formula, case, functional, remark, "E_seg at the most stable segregation site, relative to a substitutional site in bulk TiSi2 (negative if bound) [eV]"
Al replacing Si at the (113) twin boundary in C54-phase TiSi2, "one solute atom per 0.72 nm², with a the shortest axis and c the longest", PBEsol, not checked against measurements, -0.71